DFT results

| compound | space group | system | functional | net magnetic moment [μB per atom] |
|---|---|---|---|---|
| MgLa₃Ce₃Sn | P-4m2 | (110) biaxial strain, ε = +3% | DFT (PBEsol) | 0.36 |
| NpRh₂Ge₂ | I4/mmm | (110) biaxial strain, ε = +0.5% | DFT (PBEsol) | 0.84 |